DFT results

Nb4SnC2Te (P-6m2) / r2SCAN / Nb 4d contribution to N(E_F) in states per eV per Nb atom: 0.80 / Sn 5s contribution to N(E_F) in states per eV per Sn atom: 0.028 / Sn 5p contribution to N(E_F) in states per eV per Sn atom: 0.23 / C 2p contribution to N(E_F) in states per eV per C atom: 0.084 / Te 5s contribution to N(E_F) in states per eV per Te atom: 0.017 / Te 5p contribution to N(E_F) in states per eV per Te atom: 0.15